Calculations on alpha-TiPt (+3% strain applied along the [010] axis) with r2SCAN meta-GGA yield a distance from platinum to the furthest atom in its first coordination sphere of 2.920 Å and an average transverse strain of -0.726 %.

With revTPSS, we obtain for rhombohedral MnFe2Al4 (R-3m) (remark: not the ground state) a density of states within about 0.2 eV of the Fermi energy of 0.350 states/eV per atom, a spin polarization near the Fermi level of -11.70 % and a highest spin moment of any atom of 2.889 Bohr magnetons.

With rev-vdW-DF2, we obtain for Zr3S2Se2Te2 (P3m1) (P3m1 order with 26% unlike pairs) (remark: doubtful: a label or description may not fit the structure that was computed) an energy measured from that of the P3m1 ordering with an unlike-pair fraction of 16% of -19.44 meV/atom.

With PET-OMat-S (machine-learned potential), we obtain for tetragonal Nb2VSi2 (P4/mbm) (remark: without LO-TO splitting) a highest phonon wavenumber at q = 0 (without LO–TO splitting) of 478 1/cm.

With DFT-LDA, we obtain for monoclinic MgVI4 (C2/m) (parallel (FM) spin order) a volume per atom of 30.1 Å^3/atom.

With r²SCAN+rVV10, we obtain for SnNS3 (R-3) (-1.2% uniaxial strain along [11-20]) a computed E_g of 0.00 eV.

Calculations on hexagonal MoAl5 (P6_322) with HSE06 hybrid DFT yield an E_f of -0.28 eV per atom.

With r²SCAN+D3(BJ), we obtain for rhombohedral Ag2TeI6 (R-3) a compression modulus of 17 GPa.